Simulation summary

r2SCAN+rVV10 gives the reaction Si-CH3 + HF → Si-F + CH4 of one molecule with one Si-CH3 bond in amorphous hydrogenated silicon carbonitride (a-SiCN:H) containing 39 at.% hydrogen (Si$_{36}$N$_{22}$C$_{28}$H$_{54}$ model) (single site chosen for a low-energy transition state: bond length 1.87 Å, Si under attack with 2 N and 2 C neighbors, departing C with 3 H and 1 Si neighbors and angles to the bond of 110°, 111° and 113°) (remark: not checked against measurements; the glass is a bond-switching model) an energy of the molecular precursor state relative to the gas-phase molecule plus the empty glass of -0.77 eV.